| Crystal | Symmetry | Method | Energy relative to the composition-weighted average of Ga5P4As and Ga5N4As in their Cm forms [meV/atom] |
|---|---|---|---|
| AsGa5NP3 | Cm | DFT (PBE) | 57.85 |